[r2SCAN+rVV10] one Bi atom on free-standing pristine monolayer 1H-MoTe2 (remark: not checked against measurements; assumes that the spin changes freely): barrier to pass through the sheet from where it lands = 2.23 eV
[r²SCAN] amorphous In-Ga oxide (In:Ga = 3:1), H atom (of a hydroxyl; nearest O at 0.970 and 2.37 Å; its O has Ga at 1.92 Å (which has 3 O), In at 2.32 Å (6 O), In at 2.34 Å (6 O)) at an O vacancy holding two H (charge +2; as one H on metal and a hydroxyl; the missing O was bonded to 2 In and 2 Ga; nearest metals Ga at 2.0 Å, In at 2.2 Å, Ga at 2.2 Å, In at 2.7 Å and Ga at 3.4 Å) (remark: such values missed their lab check, which had only other elements; a learned potential made the glass): quadrupole coupling C_Q of ²H = 0.288 MHz, field-gradient asymmetry η = 0.04
[HSE] O-deficient site (V_O) with added S close to the a-HfO2/a-In3GaZn2O8 interface, depth in a-In3GaZn2O8 = 0.5 Å, relative to interface 1 (remark: one site in one model; one charge is only metastable; the glass itself may hold the carrier; includes a wider rearrangement of the stack; this method missed its lab check): transition level above valence band of amorphous In3GaZn2O8 (+4/+3) = 2.80 eV
[LAK on r2SCAN geometries] a-InGaZnO4 (low density, 4.75 g/cc), O atom (bonded to 1 In, 1 Ga and 1 Zn; 3.42 Å from the defect) at an O vacancy holding one H (charge +1; as H on metal; the missing O was bonded to 2 In, 1 Ga and 1 Zn; nearest metals Ga at 2.0 Å, In at 2.0 Å, In at 2.5 Å, Zn at 2.8 Å and Zn at 3.5 Å) (remark: such values missed their lab check; a learned potential made the glass): quadrupole coupling C_Q of ¹⁷O = 5.11 MHz
[HSE06 on r2SCAN geometries] BAs [F-43m], 30° Shockley partial, Burgers vector 1/6⟨112⟩, line along ⟨110⟩, glide plane (111), core structure: shuffle set, without the glide set's core column, dipole array with cores 16 Å apart (remark: this method missed its lab check): highest filled level above the bulk valence band (over both cores, with a bulk gap of 1.84 eV) = 0.26 eV, lowest empty level above the bulk valence band (over both cores, with a bulk gap of 1.84 eV) = 0.83 eV
[ωB97M-V//ωB97X-D3(BJ)] gaseous Al(MeCp)Me2, name: dimethyl(methylcyclopentadienyl)aluminium (remark: not checked against measurements): vertical ionization energy = 7.95 eV, adiabatic ionization energy = 7.64 eV
[LAK on r2SCAN geometries] GaN (space group P63mc) doped with 1.2×10²¹ cm⁻³ O (2.78% of the N sublattice), periodic neutral impurities, r2SCAN lattice of the undoped host, spin-orbit coupling neglected (remark: not checked against measurements): band velocity relative to the undoped band's (corrected for the array's band folding, at the Fermi surface) = 0.99, spectral weight kept by the unfolded band (at the Fermi surface) = 86 %, share of the band on O (at the Fermi surface) = 4.1 %, share of the band on the replaced atom before doping (at the Fermi surface) = 1.7 %
[ωB97M-V//ωB97X-D3(BJ)] gas-phase dissociation AlMe2(PH3)⁺ → AlMe2 + PH3⁺ (remark: not checked against measurements): dissociation energy at 0 K = 5.07 eV
[r2SCAN+rVV10] free-standing ZrO2 slab (parent phase: antipolar orthorhombic Pbca, orientation: (100), cation layers: 8), clean slab, indexed to a 10.1 × 5.3 × 5.1 Å bulk cell (remark: not checked against measurements): effective coordination number in cation layer 1 (counted from the surface, mean of both faces) = 5.4, effective coordination number in cation layer 2 (counted from the surface, mean of both faces) = 6.8, effective coordination number in cation layer 3 (counted from the surface, mean of both faces) = 6.9, effective coordination number in cation layer 4 (counted from the surface, mean of both faces) = 6.8
[CCSD(T)//PBE0-D3(BJ)] gas-phase reaction Ru(EtCp)2 → Ru(EtCp) + EtCp (remark: not checked against measurements): bond dissociation enthalpy at 298 K = 611.0 kJ/mol
[ωB97M-V with measured sublimation enthalpies] reaction Ru(EtCp)2(g) + 37/2 O2(g) → Ru(s) + 14 CO2(g) + 9 H2O(g) (remark: this method missed its lab check): reaction enthalpy at 298 K = -79.12 eV
[r2SCAN on r2SCAN+rVV10 geometries] clean (110) surface of RuAl, Cl atom (bonded to Al and 2 Ru of the surface) of reacted SiHCl3 (split into Cl2Si (on Ru), H (on Ru) and Cl (on Al and Ru)), adsorbate coverage of 1.00 per nm² (remark: other products may be lower): Bader charge of Cl (ground state) = -0.60 e, Bader charge of Cl (with the core hole, counting its charge) = -0.10 e, adsorbate's gain of Bader electrons with the core hole (which overstates the charge transfer) = 0.57
[r²SCAN] a-InGaO (In:Ga = 2:1), Ga atom (bonded to 4 O; 2.60 Å from the defect) at an O vacancy holding one H (charge +1; as H on metal; the missing O was bonded to 2 In and 1 Ga; nearest metals In at 1.9 Å, In at 2.1 Å, Ga at 2.6 Å, Ga at 3.1 Å and Ga at 3.3 Å) (remark: such values missed their lab check; a learned potential made the glass): quadrupole coupling C_Q of ⁷¹Ga = -19.2 MHz, field-gradient asymmetry η = 0.12
[r2SCAN+rVV10] amorphous Al2O3 with 7.2 F per nm², (dimethylamino)trimethylsilane adsorbed, 1.11 nm² cell (remark: one patch of a glass that a learned potential made; the slab has a lower form): shortest distance from the molecule's N to the surface's Al = 2.02 Å, elongation of the molecule's most stretched Si-N bond on adsorption = 7 %, net Bader charge of the adsorbed molecule = 0.07 e
[HSE] Cr-doped wurtzite AlN with Cr on 41.7% of cation sites, no applied stress, one SQS realization with cell contents Al28Cr20N48 (remark: an electronic state is unsure): longitudinal sound speed along c at open circuit = 7.56 km/s
[CCSD(T)//ωB97X-D3(BJ)] gaseous AlCl3(NHMe2), name: trichloro(dimethylamine)aluminium (remark: not checked against measurements): vertical ionization energy = 11.01 eV, adiabatic ionization energy (the cation is in loosely held pieces) = 9.77 eV